Calculations on a surface Hf atom (bonded to 6 O, and to F of the adsorbate; 1.2 Å below the adsorbate-free surface's top heavy atom) beside intact adsorbed hexafluorobutadiene on bare monoclinic HfO2(-111) (coverage 0.76 per nm²) with r2SCAN+rVV10 (remark: at best metastable, as a reacted form is lower) yield a length of the shortest hafnium–oxygen bond of 2.03 angstrom, a d_max(Hf–O) of 2.30 angstrom and a Hf–F bond length to the adsorbate of 2.40 angstrom.